Hf5S2Se8 [P-3m1, no. 164] by optB88-vdW => formation energy -1.53 eV/atom